First-principles data

compound	theory	remark	result
glassy 67ZnO–20WO3–13GeO2 (mol%)	r2SCAN+rVV10	a learned potential made the glass	cv (harmonic, 500 K) 0.491 J g⁻¹ K⁻¹; cv (harmonic, 600 K) 0.507 J g⁻¹ K⁻¹
glassy 49.1ZnO–28.2SnO2–12.9Al2O3–9.8In2O3 (mol%)	r2SCAN+rVV10	a learned potential made the glass	cv (harmonic, 500 K) 0.536 J g⁻¹ K⁻¹; cv (harmonic, 600 K) 0.554 J g⁻¹ K⁻¹
glassy Si72C28 (ρ = 2.301 g/cm³)	r2SCAN+rVV10	a learned potential made the glass	cv (harmonic, 100 K) 0.244 J g⁻¹ K⁻¹; cv (harmonic, 150 K) 0.424 J g⁻¹ K⁻¹; cv (harmonic, 200 K) 0.567 J g⁻¹ K⁻¹; cv (harmonic, 250 K) 0.675 J g⁻¹ K⁻¹; cv (harmonic, 300 K) 0.755 J g⁻¹ K⁻¹; cv (harmonic, 400 K) 0.860 J g⁻¹ K⁻¹
glassy Ag20Ge12Si11S57	r2SCAN+rVV10	a learned potential made the glass	cv (harmonic, 500 K) 0.461 J g⁻¹ K⁻¹; cv (harmonic, 600 K) 0.467 J g⁻¹ K⁻¹
amorphous Ta60Nb40 oxide	r2SCAN+rVV10	a learned potential made the glass	cv (harmonic, 100 K) 0.149 J g⁻¹ K⁻¹; cv (harmonic, 150 K) 0.221 J g⁻¹ K⁻¹; cv (harmonic, 200 K) 0.275 J g⁻¹ K⁻¹; cv (harmonic, 250 K) 0.316 J g⁻¹ K⁻¹; cv (harmonic, 300 K) 0.347 J g⁻¹ K⁻¹; cv (harmonic, 400 K) 0.388 J g⁻¹ K⁻¹
melt-quenched amorphous Fe74P18B8	r²SCAN	a learned potential made the glass	cv (harmonic, 500 K) 0.498 J g⁻¹ K⁻¹; cv (harmonic, 600 K) 0.505 J g⁻¹ K⁻¹
glassy 31.2Nb2O5–61.1HfO2–7.6Ta2O5 (mol%)	r2SCAN+rVV10	a learned potential made the glass	cv (harmonic, 500 K) 0.408 J g⁻¹ K⁻¹; cv (harmonic, 600 K) 0.423 J g⁻¹ K⁻¹
amorphous W64Ni36	r²SCAN	a learned potential made the glass; some cells are partly ordered	cv (harmonic, 100 K) 0.118 J g⁻¹ K⁻¹; cv (harmonic, 150 K) 0.146 J g⁻¹ K⁻¹; cv (harmonic, 200 K) 0.159 J g⁻¹ K⁻¹; cv (harmonic, 250 K) 0.166 J g⁻¹ K⁻¹; cv (harmonic, 300 K) 0.170 J g⁻¹ K⁻¹; cv (harmonic, 400 K) 0.174 J g⁻¹ K⁻¹
glassy 57.8HfO2–35.3SiO2–7Al2O3 (mol%)	r2SCAN+rVV10	a learned potential made the glass	cv (harmonic, 500 K) 0.443 J g⁻¹ K⁻¹; cv (harmonic, 600 K) 0.463 J g⁻¹ K⁻¹
amorphous C60H40 at 2.467 g/cm³	r2SCAN+rVV10	a learned potential made the glass; the glass is under strong stress	cv (harmonic, 500 K) 1.52 J g⁻¹ K⁻¹; cv (harmonic, 600 K) 1.80 J g⁻¹ K⁻¹
glassy 42In2O3–26.1Ga2O3–31.9WO3 (mol%)	r2SCAN+rVV10	a learned potential made the glass	cv (harmonic, 500 K) 0.434 J g⁻¹ K⁻¹; cv (harmonic, 600 K) 0.448 J g⁻¹ K⁻¹
glassy Ge39P5Te56	r2SCAN+rVV10	a learned potential made the glass	cv (harmonic, 100 K) 0.189 J g⁻¹ K⁻¹; cv (harmonic, 150 K) 0.215 J g⁻¹ K⁻¹; cv (harmonic, 200 K) 0.227 J g⁻¹ K⁻¹; cv (harmonic, 250 K) 0.234 J g⁻¹ K⁻¹; cv (harmonic, 300 K) 0.237 J g⁻¹ K⁻¹; cv (harmonic, 400 K) 0.241 J g⁻¹ K⁻¹
amorphous Mo50Si32Ta18	r²SCAN	a learned potential made the glass	cv (harmonic, 500 K) 0.268 J g⁻¹ K⁻¹; cv (harmonic, 600 K) 0.271 J g⁻¹ K⁻¹
melt-quenched amorphous Co58Nb16Si16B10	r²SCAN	a learned potential made the glass	cv (harmonic, 100 K) 0.209 J g⁻¹ K⁻¹; cv (harmonic, 150 K) 0.296 J g⁻¹ K⁻¹; cv (harmonic, 200 K) 0.348 J g⁻¹ K⁻¹; cv (harmonic, 250 K) 0.379 J g⁻¹ K⁻¹; cv (harmonic, 300 K) 0.399 J g⁻¹ K⁻¹; cv (harmonic, 400 K) 0.422 J g⁻¹ K⁻¹
glassy Si0.91Zr0.09O0.8N0.8	r2SCAN+rVV10	a learned potential made the glass	cv (harmonic, 500 K) 0.879 J g⁻¹ K⁻¹; cv (harmonic, 600 K) 0.940 J g⁻¹ K⁻¹
amorphous Zr57Hf43 oxide	r2SCAN+rVV10	a learned potential made the glass	cv (harmonic, 500 K) 0.416 J g⁻¹ K⁻¹; cv (harmonic, 600 K) 0.430 J g⁻¹ K⁻¹